| Crystal | Symmetry | System | Theory | Remark | Result |
|---|---|---|---|---|---|
| C | No. 227 | Ni_C, charge -1, spin 3/2, about Td symmetry, nucleus: Ni with 4 C at 1.77 Å, part of the defect and with the most spin | r2SCAN on HSE06 geometries | not checked against measurements | nuclear quadrupole coupling constant e²qQ/h of ⁶¹Ni 0.00 MHz |
| pristine copper (111) surface | - | one impact of a neutral 25 eV Kr atom, normal incidence, aimed 0.1 Å from the topmost Cu atom, impact parameters 0.10 Å to top-layer Cu and 1.36 Å to Cu lying 2.1 Å below the top, slab temperature 0 K, at maximum force on the projectile | r2SCAN molecular dynamics | one trajectory, not a mean | force acting on the projectile 47.4 eV/Å; rNN(projectile–Cu) 1.56 Å; height of the topmost host atom minus that of the projectile -1.40 Å; E_kin,proj 8.16 eV |
| the reaction SiH4* → SiH3* + H* on Ni/Si-terminated NiSi(111) precovered with 0.6 iPr-dad per nm² | - | 1.54 nm² cell, iPr-dad: 1,4-diisopropyl-1,4-diazabutadiene | harmonic transition-state theory on rev-vdW-DF2 | this method missed its lab check on clean surfaces' barriers | log10 of the forward rate constant in s⁻¹ at 200 °C 9.6; log10 of the forward rate constant in s⁻¹ at 300 °C 9.7; log10 of the forward rate constant in s⁻¹ at 400 °C 9.8; log10 of the reverse reaction rate per site in s⁻¹ at unit coverages and 300 °C 0.4; log10 γ (reaction probability per gas-phase collision with the surface, no blocking by the layer, 300 °C) -1.5 |
| single interstitial Ru atom in a-MgAl2O4 | - | charge state q = +2, electron chemical potential at midgap, average over the cells' most stable sites | r2SCAN+rVV10 on r2SCAN geometries | not checked against measurements; a learned potential made the glass | solution energy with respect to elemental bulk Ru 4.04 eV; solution energy (atomic Ru reference) -2.63 eV |
| amorphous In-Zn oxide (In:Zn = 1:2) | - | Zn atom (bonded to 4 O; 3.60 Å from the defect) at an O vacancy (charge +2; the missing O was bonded to 1 In and 3 Zn; nearest metals Zn at 1.9 Å, Zn at 2.3 Å, In at 2.3 Å, Zn at 2.6 Å and Zn at 2.9 Å) | r2SCAN meta-GGA | not checked against measurements; a learned potential made the glass; without the cell's charged background, about 0.2 eV higher per unit of positive charge; with the core hole its sign may differ | initial-state Zn 1s binding energy relative to the average for zinc in the defect-free film -0.19 eV; initial-state ΔBE(Zn 1s) vs. the same atom without the defect -0.02 eV |
| GaN | - | Hg_Ga, charge -1, atom: N with 3 Ga at 1.89 to 1.90 Å and 1 Hg at 2.23 Å, 2.2 Å from the defect | PBEsol ΔSCF on r2SCAN geometries | such values missed their lab check | N 1s binding energy shift with respect to the pristine bulk -0.96 eV |
| Ga7AlAs8 | F-43m | Mg on Al's site, an ordered alloy, in the growth that favours it most, with chemical potentials relative to the elements of -1.28 eV for Mg and -1.19 eV for Al | r2SCAN with HSE06 band edges | not checked against measurements | E_form at the VBM (q = -1) 1.15 eV; defect formation energy at mid-gap 0.41 eV |
| unsupported ultrathin film of rutile-phase TiO2 (P42/mnm) consisting of 6 cation planes parallel to (101) | - | 2×1, N-substituted faces, 1 × (2 N in place of 3 O) on each side per 50 Å² cell | r2SCAN+rVV10 | not checked against measurements | effective CN in cation plane 1, numbered from the surface inward and averaged over both faces 4.4; effective CN in cation plane 2, numbered from the surface inward and averaged over both faces 5.2; effective CN in cation plane 3, numbered from the surface inward and averaged over both faces 5.7 |
| gallium zinc oxide (amorphous, 2 Ga per 1 Zn) | - | Zn atom (neighbours O at 1.92, 2.12, 2.23 and 2.32 Å; H at 1.66 Å; nearest metal Ga at 2.90 Å; 1.66 Å from the defect) at interstitial H (charge -1; as H on metal; nearest metals Zn at 1.7 Å, Ga at 1.7 Å, Ga at 3.2 Å, Ga at 3.3 Å and Ga at 3.4 Å) | LAK ΔSCF on r2SCAN geometries | not checked against measurements; a learned potential made the glass; usually not the lowest form at this charge; includes a lasting rearrangement of the glass; without the cell's charged background, about 0.2 eV higher per unit of positive charge | core-electron binding energy shift ΔCEBE of Zn 2p from the Zn mean in the defect-free film 0.47 eV |
| a-In–Ga–Zn–O with cation ratio In:Ga:Zn = 2:2:1 | - | O atom (bonded to 1 In, 1 Ga and 2 Zn; 3.36 Å from the defect) at interstitial H (charge +1; as a hydroxyl; nearest metals In at 2.7 Å, Zn at 2.9 Å, In at 3.0 Å, Zn at 3.0 Å and In at 3.0 Å) | LAK on r2SCAN geometries | such values missed their lab check; a learned potential made the glass; includes a lasting rearrangement of the glass | ¹⁷O QCC (C_Q) 3.09 MHz |
| a-In–Ga–Zn–O with cation ratio In:Ga:Zn = 2:3:1 | - | O atom (neighbours Ga at 1.87 Å (which has 4 O), Zn at 1.89 Å (4 O), In at 2.15 Å (6 O), In at 2.20 Å (6 O); 3.97 Å from the defect) at an O vacancy (charge 0; the missing O was bonded to 1 In and 2 Ga; nearest metals In at 1.3 Å, Ga at 1.8 Å, Ga at 2.4 Å, In at 3.3 Å and Zn at 3.5 Å), 1 eV broadening, energies calibrated against the measured ZnO peak | r2SCAN with half a core hole | not checked against measurements; a learned potential made the glass | σ_peak (O K-edge absorption, 1st of 2 peaks) 1.03 Mb; σ_abs at O K-edge peak 2 of 2 0.97 Mb |
| W on Ga's site with added H near the interface of amorphous Al2O3 on β-Ga2O3(-201) | - | 0.3 Å from interface 1 on the β-Ga2O3 side | HSE06 hybrid DFT | one site in one model; shallow levels aren't counted; the passivant doesn't stay bonded at the defect | preferred charge state for Fermi level at VBM (β-Ga2O3) 4 e; favored defect charge state with the Fermi level at EC of β-Ga2O3 0.00 e |
| B3 AlP | - | Ta_Al, q = +2, no scattering by free electrons or holes | HSE06 (partly with r2SCAN force constants) + T-matrix and Boltzmann transport | the same calculation in r2SCAN missed its lab check on dopants that give free carriers; the defect's scattering is probably a little low; from a small supercell, whose images affect the defect strongly | defect density required to reduce the lattice thermal conductivity by 10% at 300 K 1.3e+18 cm^-3; defect density required to reduce the lattice thermal conductivity by 50% at 300 K 3.1e+19 cm^-3 |
| substitutional Mo on the Al sublattice at the L12 Al3Sc Σ11[1-10](113) STGB | - | one segregated atom for every 1.11 nm² of boundary | GGA-PBEsol | not checked against measurements | Rice-Wang change in work of separation per solute atom, solute at its most stable site on either fracture surface (negative if embrittling) 0.24 eV |
| pristine Al(111) slab | - | band of the antisymmetric C-H stretch of CH2 bonded to C and Ru (2 modes per cell) at the reacting site after the step Ru(dmbd)(CO)3 → Ru(dmbd)(CO)2* + CO* (dmbd = 2,3-dimethylbutadiene), lateral cell size 1.1 nm² | rev-vdW-DF2 | not checked against measurements; the product may have lower forms | infrared band strength per cell for out-of-plane polarisation 2.4 km/mol |
| the reaction Ru(CH2CHCH2)2(cod)* → Ru(CH2CHCH2)(cod)* + CH2CHCH2* on Ru(0001) precovered with 10.1 H per nm² | - | 1.59 nm² cell, cod: 1,5-cyclooctadiene | r2SCAN+rVV10//rev-vdW-DF2 | the same calculation in rev-vdW-DF2 missed its lab check on clean surfaces' barriers; the search may have missed a lower arrangement of the layer | forward barrier Ea,fwd, referenced to the adsorbed reactant 0.70 eV |
| the reaction CN* → C* + N* on Si-terminated HfSi(210) (axes b < c < a) | - | - | harmonic transition-state theory on rev-vdW-DF2 | this method missed its lab check on barriers; the surface itself rearranges | log10 of the forward rate constant in s⁻¹ at 200 °C 5.1; log10 of the forward rate constant in s⁻¹ at 300 °C 6.5; log10 of the forward rate constant in s⁻¹ at 400 °C 7.5; log10 of the reverse reaction rate per site in s⁻¹ at unit coverages and 300 °C 4.6 |
| a bilayer of GaSe-type GaInSe2 (Se-In-Ga-Se from the bottom) on GaSe-type GaInSe2 (Se-Ga-In-Se from the bottom) in AbbA CbbC stacking | - | sites lettered from the bottom, anions in capitals | optB86b-vdW | not checked against measurements | valence band edge referenced to the upper vacuum level -5.630 eV; CBM energy referenced to the top-surface vacuum level -4.607 eV |
| Si | - | Ni_i-B_Si complex, charge 0, spin 1/2, about Cs symmetry, nucleus: Si with 4 Si at 2.35 to 2.38 Å, 4.4 Å from the atom with the most spin, mean of 2 alike | DD-PBE0 on HSE06 geometries | another electronic state than HSE06's | Voronoi spin population of the atom 0.003 electrons |
| pristine AlN(10-10) | - | C atom (bonded to O and Mo; C-O 1.14 Å, C-Mo 2.06 Å; one of 2 alike) of intact adsorbed Mo(CO)6, at a coverage of 1.08/nm² | HSE06 ΔSCF on r2SCAN+rVV10 geometries | not checked against measurements; a bond of the surface opens | C 1s binding energy shift referenced to the C bonded to O and Mo in gas-phase hexacarbonylmolybdenum -2.73 eV |
| amorphous In-Ga-Zn oxide (In:Ga:Zn = 1:3:6) | - | O atom (neighbours Ga at 1.85 Å (which has 4 O), Zn at 1.97 Å (3 O), Zn at 2.04 Å (5 O), Zn at 2.21 Å (4 O); 2.92 Å from the defect) at an O vacancy (charge 0; the missing O was bonded to 1 Ga and 3 Zn; nearest metals Ga at 1.6 Å, Zn at 1.6 Å, Zn at 2.1 Å, Zn at 2.4 Å and Ga at 3.4 Å) | LAK on r2SCAN geometries | such values missed their lab check; a learned potential made the glass | ¹⁷O QCC (C_Q) -3.01 MHz; electric field gradient asymmetry parameter 0.72 |
| bare Mo(110) | - | C atom (bonded to H and 2 C, and to 3 Mo of the surface; one of 2 alike) of intact adsorbed NiCp2, coverage 0.89 per nm² | PBEsol ΔSCF on r2SCAN+rVV10 geometries | its lab check passed, but had no case like this; partly dissociated, with a bond stretched by over 18%; at best metastable, as a reacted form is lower | BE(C 1s) relative to the Fermi edge with single-line experimental calibration 284.61 eV |
| amorphous In-Ga-Zn oxide (In:Ga:Zn = 5:1:3) | - | O atom (of a hydroxyl; neighbours In at 2.18 Å (which has 5 O), In at 2.20 Å (6 O), Zn at 2.38 Å (5 O); H at 0.998 Å; 1.0 Å from the defect) at interstitial H (charge +1; as a hydroxyl; nearest metals Zn at 2.4 Å, Ga at 2.4 Å, In at 2.4 Å, In at 2.5 Å and Zn at 2.6 Å) | LAK on r2SCAN geometries | such values missed their lab check; a learned potential made the glass | ¹⁷O QCC (C_Q) -4.50 MHz; electric field gradient asymmetry parameter 0.53 |
| hexagonal La2O3 | No. 164 | V_La-Hf_La complex, charge +1, spin 1/2, about C1 symmetry, nucleus: La with 8 O at 2.29 to 2.95 Å, 2.79 Å from the atom with the most spin | DD-PBE0 on HSE06 geometries | a lower, rearranged state exists | Voronoi spin population of the atom 0.000 electrons |